Within DFT (r2SCAN), the scandium tin nitride Sc6Sn2N (#225) is found to have a volume of 20.1 Å³ per atom.